B2 PdLi; DFT (r2SCAN); theoretical density: 7.26 g/cm3; cohesive energy: 3.23 eV atom⁻¹; electronic density of states at the Fermi level N(E_F): 0.285 per eV per atom
Zr8C2N (space group C2/m); DFT (r2SCAN); theoretical density: 6.35 g/cm3; energy above the convex hull of competing phases: 102 meV atom⁻¹; cohesive energy: 6.64 eV atom⁻¹; electronic density of states at the Fermi level N(E_F): 0.62 per eV per atom